Relaxed structures from a DFT study of these cases:
- a Si dangling bond (backed by two Si and one O) with added OH near the interface of SiO2 on Si(001)
- a Si dangling bond (backed by two Si and one O) near the interface of SiO2 on Si(001)

They can include metastable forms and reference structures, such as a clean host or a free molecule. Learned potentials proposed many of the starting structures, and made any amorphous part.

A periodic cell (H6O87Si166), relaxed in HSE06:
259
Lattice="12.1738 0 0 0 12.1738 0 -0.3008 0.1299 29.8115" pbc="T T T"
O 0.972 8.33 0.034
O 5.984 6.082 0.132
Si 9.372 11.264 0.127
O 3.824 1.376 0.252
Si 2.466 8.954 0.421
O 10.436 10.118 0.511
Si 2.272 0.923 0.57
Si 4.493 5.56 0.649
Si 5.303 1.914 0.722
Si 7.468 6.626 0.7
Si 11.73 7.686 0.657
Si 7.132 10.571 0.654
Si 11.913 3.913 0.767
Si 9.567 3.297 0.926
O 9.868 0.333 1.016
Si 2.331 10.981 1.705
Si 3.525 7.344 1.838
Si 10.916 9.441 1.945
Si 6.123 0.076 1.951
Si 1.123 2.436 1.974
Si 12.106 5.877 2.007
Si 7.212 8.596 1.957
Si 4.828 3.74 2.078
Si 8.42 4.977 2.063
Si 9.664 1.402 2.238
Si 0.525 10.417 3.186
Si 4.182 11.559 3.165
Si 2.929 3.145 3.329
Si 1.773 6.644 3.275
Si 5.33 8.013 3.256
Si 6.646 4.287 3.425
Si 10.255 5.561 3.408
Si 9.048 9.096 3.35
Si 7.812 0.689 3.455
Si 11.588 1.78 3.464
Si 3.552 1.222 4.572
Si 1.133 8.55 4.559
Si 4.757 9.804 4.645
Si 10.882 3.679 4.703
Si 2.371 4.92 4.734
Si 5.996 6.182 4.653
Si 8.448 10.962 4.686
Si -0.044 12.109 4.739
Si 7.208 2.485 4.801
Si 9.658 7.348 4.778
Si 1.786 0.612 6.026
Si 5.335 1.835 6.029
Si 4.207 5.532 6.048
Si 11.529 7.974 6.032
Si 2.934 9.157 5.986
Si 6.599 10.369 6.023
Si 9.069 3.075 6.086
Si 0.525 4.307 6.053
Si 7.804 6.738 6.068
Si 10.265 11.557 6.06
Si 9.671 1.231 7.404
Si 1.145 2.456 7.372
Si 4.779 3.677 7.386
Si 8.432 4.905 7.418
Si -0.07 6.135 7.397
Si 3.571 7.355 7.386
Si 7.207 8.56 7.417
Si 10.882 9.757 7.428
Si 2.36 10.968 7.387
Si 5.988 12.196 7.384
Si 7.824 0.639 8.736
Si 11.496 1.859 8.744
Si 2.958 3.08 8.74
Si 6.603 4.271 8.758
Si 10.273 5.522 8.751
Si 1.756 6.726 8.751
Si 5.391 7.939 8.772
Si 9.044 9.144 8.777
Si 0.533 10.397 8.762
Si 4.174 11.575 8.75
Si -0.075 0.056 10.116
Si 3.562 1.248 10.09
Si 7.233 2.459 10.113
Si 10.898 3.693 10.105
Si 2.374 4.898 10.111
Si 5.988 6.09 10.129
Si 9.637 7.303 10.135
Si 1.124 8.549 10.091
Si 4.787 9.767 10.115
Si 8.435 10.999 10.1
Si 5.39 1.848 11.442
Si 2.949 9.138 11.436
Si 1.745 0.665 11.477
Si 9.062 3.101 11.463
Si 0.568 4.275 11.467
Si 4.172 5.492 11.515
Si 7.814 6.673 11.503
Si 11.479 7.925 11.453
Si 6.609 10.399 11.459
Si 10.258 11.629 11.452
Si 5.995 0.055 12.822
Si 9.679 1.297 12.819
Si 4.805 3.637 12.848
Si -0.035 6.099 12.801
Si 3.534 7.346 12.841
Si 7.186 8.545 12.774
Si 10.833 9.767 12.757
Si 2.332 10.963 12.756
Si 1.184 2.484 12.888
Si 8.442 4.859 12.914
Si 8.989 9.195 14.099
Si 0.503 10.324 14.075
Si 4.136 11.558 14.118
Si 7.825 0.751 14.156
Si 11.497 1.897 14.206
Si 10.354 5.503 14.175
Si 1.74 6.693 14.232
Si 5.372 7.979 14.152
Si 3.047 3.012 14.283
Si 6.577 4.219 14.278
Si 9.72 7.399 15.412
Si 8.357 11.057 15.414
Si -0.101 12.146 15.409
Si 5.976 6.165 15.477
Si 1.064 8.543 15.534
Si 4.772 9.788 15.528
Si 3.587 1.099 15.622
Si 10.919 3.706 15.629
Si 2.5 4.896 15.593
Si 7.15 2.389 15.752
Si 7.944 6.598 16.633
Si 10.265 11.417 16.692
Si 1.771 0.095 16.796
Si 11.266 8.448 16.85
Si 2.838 9.353 16.803
Si 6.434 10.928 16.759
Si 8.889 3.556 16.891
Si 0.678 4.318 16.915
Si 5.533 1.039 16.991
Si 4.306 5.572 17.002
O 8.295 5.072 17.1
O 10.752 9.947 17.195
O 2.323 10.817 17.309
O 0.388 5.76 17.609
H 4.793 4.344 17.698
O 7.85 7.634 17.889
O 9.869 0.191 17.957
O 3.087 8.42 18.14
O 1.244 0.75 18.196
O 1.052 3.331 18.16
O 6.865 10.153 18.15
O 9.223 3.15 18.439
O 11.368 7.854 18.366
Si 4.153 7.297 18.643
H 10.482 0.301 18.688
Si 11.709 6.359 18.837
Si 7.031 8.679 18.796
Si 1.581 2.083 19.029
O 10.355 5.514 19.005
O 5.549 8.06 18.956
Si 4.601 1.325 19.201
O 3.189 2.167 19.225
Si 9.665 4.188 19.603
O 4.314 12.012 19.819
O 3.723 6.721 20.123
O 5.611 2.117 20.19
O 0.414 6.351 20.17
O 7.839 8.836 20.183
O 0.77 1.983 20.429
O 10.769 3.448 20.485
O 8.408 4.661 20.467
H 2.126 11.003 20.618
O 6.076 5.739 20.809
O 10.57 0.892 21.073
O 7.982 1.464 21.088
H 2.407 7.967 21.076
O 8.726 11.148 21.141
Si 3.458 11.393 21.074
Si 11.525 2.217 21.166
Si 4.702 6.363 21.386
Si 6.535 2.026 21.511
Si 7.262 4.929 21.542
Si 8.121 9.698 21.52
Si 9.106 0.45 21.643
Si 0.54 6.962 21.654
O 1.716 8.061 21.736
O 4.208 10.112 21.711
O 6.71 3.517 22.107
O 11.327 7.666 22.059
O 3.341 0.361 22.218
O 5.042 7.705 22.205
O 4.003 5.24 22.306
O 6.722 9.809 22.305
O 9.19 9.021 22.499
O 5.85 1.083 22.645
O 0.793 5.698 22.629
Si 5.237 9.258 22.599
O 11.747 2.637 22.707
O 7.757 5.819 22.8
Si 4.328 1.144 23.221
O 3.893 2.692 23.178
O 9.959 4.566 23.212
Si 10.383 8.237 23.22
O 9.067 0.557 23.255
Si 3.877 4.242 23.572
Si 10.998 3.51 23.848
Si 8.95 5.644 23.876
O 9.732 7.034 24.092
Si 1.082 5.318 24.161
O 11.262 9.152 24.23
O 5.005 9.422 24.2
O 2.461 4.518 24.277
O 11.308 0.243 24.484
Si 9.861 0.94 24.6
O 4.239 0.464 24.694
O -0.08 4.325 24.707
O 5.045 4.528 24.662
O 10.113 2.525 24.767
O 1.143 6.67 25.024
O 1.699 11.996 24.982
O 4.804 7.057 25.159
O 8.41 5.113 25.292
Si 5.437 8.508 25.469
O 7.06 8.499 25.635
Si 0.226 12.153 25.63
Si 11.176 9.37 25.841
Si 3.087 12.28 25.775
O 9.061 0.442 25.889
Si 4.948 5.613 25.858
O 9.589 9.413 26.122
O -0.246 10.741 26.304
Si 1.126 7.372 26.474
O 2.262 8.521 26.512
O 0.323 1.302 26.599
O 11.872 8.128 26.63
Si 8.075 9.267 26.645
O 6.284 5.732 26.743
O 3.308 11.006 26.738
O 2.914 1.392 26.751
Si 7.756 5.075 26.76
O 3.687 5.221 26.766
O 7.469 10.758 26.833
O 4.812 8.984 26.888
O 7.465 3.559 27.212
Si 8.293 12.101 27.192
Si 3.318 9.482 27.266
Si 1.565 1.923 27.482
O 1.757 3.544 27.637
O 1.399 6.199 27.576
O 7.296 1.046 27.768
Si 2.489 5 27.815
O 8.723 5.886 27.779
O 8.168 8.477 28.048
Si 7.296 2.519 28.427
O 9.333 11.732 28.372
Si 8.738 7.159 28.813
O 1.286 1.214 28.911
O 3.009 9.389 28.854
H -0.165 4.276 29.169
H 6.039 10.485 29.227
O 5.903 2.59 29.264
O 3.174 5.173 29.274
O 10.264 7.429 29.349
O 8.561 2.819 29.377
